Sr2AlGeO6 (Fm-3m) by DFT-PBEsol -> volume per atom 10.9 Å³/atom
Au3TaTe4 (#215) by r²SCAN+rVV10 -> volume per atom 30.1 Å³/atom
NiGe(BO3)2 (#148) by the RPA on the rivals' mixture (on r²SCAN's orbitals) -> energy above the mixture of competing phases (RPA) -8 meV/atom
KNaSb2Se4 (P2/c) by r²SCAN+rVV10 -> volume per atom 29.2 Å³/atom
AgInTe2 (silver indium ditelluride) (#122), temperature: 600, bands: hse06, carriers: holes, doping: 19 by strained cells' stresses (r²SCAN) -> P-wave modulus M as provided to AMSET 60 GPa
YWB4 (#65) by r²SCAN+rVV10 -> mass density 8.28 g/cm3, signed distance to the hull of all other phases (positive above) 7 meV/atom, E_coh 6.97 eV/atom, DOS at E_F 0.05 per eV per atom
CaGe(BO3)2 (R-3), (01-12) surface by DFT-r2SCAN -> specific surface energy 1.06 J m-2
KMgBr3 (#63) by DFT-HSE06 -> ω_max(Γ) in HSE06 without LO-TO splitting 257 cm^-1, Raman scattering efficiency of the strongest peak above 50 cm⁻¹ (HSE06) 45.5 10⁻⁹ per cm and steradian, sum of HSE06 scattering efficiencies of all Raman peaks above 50 cm⁻¹ excluding longitudinal optical phonons 59.6 10⁻⁹ per cm and steradian, area of the most intense Raman band as a percentage of the total spectral area (HSE06) 76 %, ω of the strongest Raman mode in HSE06 134 cm^-1